Computed values

UHfS<sub>4</sub> (space group Imma) / r2SCAN+rVV10 / resistivity × MFP, worst axis: 490 ×10⁻¹⁶ Ω m² / transport spin polarization P<sub>t</sub>: 100 %
Cr<sub>2</sub>CoNi (space group Pmmm) / r²SCAN / largest local spin moment inside an integration sphere: 2.41 Bohr magnetons
NbPtAuZn (space group P4mm) / r²SCAN / real part of the dielectric constant at a wavelength of 633 nm: -6.8 / imaginary part of the dielectric constant at a wavelength of 633 nm: 18
La5Ir2Pt (space group Cmcm) / r²SCAN / per-atom electron population of the occupied La(5d) states: 2.0 / DOS-weighted average of E − E<sub>F</sub> over occupied La 5d states: -2.31 eV / per-atom electron population of the occupied La(4f) states: 0.2 / DOS-weighted average of E − E<sub>F</sub> over occupied La 4f states: -2.50 eV / per-atom electron population of the occupied Ir(5d) states: 8.0 / DOS-weighted average of E − E<sub>F</sub> over occupied Ir 5d states: -2.84 eV
Y<sub>8</sub>Ge<sub>5</sub>Sb (space group I-4) / r²SCAN / shear elastic modulus: 41.7 GPa / Young's modulus E: 104 GPa / Poisson ratio: 0.25 / ρ<sub>calc</sub>: 5.61 g/cm³ / incompressibility K: 70.1 GPa / universal elastic anisotropy index: 0.27
Na<sub>3</sub>AlCr<sub>2</sub>Se<sub>6</sub> (space group C2/m) / r²SCAN / net magnetization: 0.5 μ_B/atom
K<sub>2</sub>CmF<sub>7</sub> (space group C2/c) / r²SCAN / per-atom electron population of the occupied K(3p) states: 6.0 / mean energy of the filled potassium 3p states measured from the valence band edge: -9.30 eV / occupation number n_6d per Cm atom: 1.2 / center of gravity of occupied Cm 6d states relative to the valence band edge E<sub>v</sub>: -2.80 eV / occupation number n_5f per Cm atom: 6.5 / center of gravity of occupied Cm 5f states relative to the valence band edge E<sub>v</sub>: -1.90 eV
C<sub>16</sub>H<sub>11</sub>Cl<sub>3</sub>O<sub>5</sub> (space group P-1) / r2SCAN+rVV10 / conduction-band effective mass: 2.90 m_e
Mg<sub>2</sub>RuSn (space group P6<sub>3</sub>/mmc) / r²SCAN / lightness (L*): 73 / a* value: 1 / b* value: 12 / CIE 1976 a,b chroma: 12
CsSeO<sub>2</sub>F (space group P2<sub>1</sub>/m) / r2SCAN+rVV10 / per-atom electron population of the occupied F(2p) states: 5.6 / mean energy of the filled fluorine 2p states measured from the valence band edge: -3.60 eV
KCuRu<sub>2</sub>O<sub>8</sub> (space group R-3) / r²SCAN / J<sub>s</sub>: 0.14 T / electron spin polarisation at ε<sub>F</sub>: 100 %
Pt<sub>8</sub>Ge<sub>2</sub>B (space group C2/m) / r²SCAN / formation enthalpy: -0.2 eV atom⁻¹
RbAmW<sub>2</sub>O<sub>8</sub> (space group C2/c) / r²SCAN / largest local spin moment inside an integration sphere: 5.42 Bohr magnetons
Mg2CoWO6 (space group R3) / r2SCAN+U / calculated smallest direct gap: 2.85 eV / calculated band gap including spin-orbit coupling: 2.73 eV
AgMgAlF<sub>6</sub> (space group P-31c) / r²SCAN / energy above the convex hull: 39 meV per atom / E<sub>coh</sub> per atom: 4.73 eV atom⁻¹ / ρ<sub>calc</sub>: 3.90 g/cm³
Cs<sub>3</sub>Rb<sub>3</sub>ZnF<sub>8</sub> (space group R-3m) / r²SCAN / energy separation between the two highest valence bands: 0.00 eV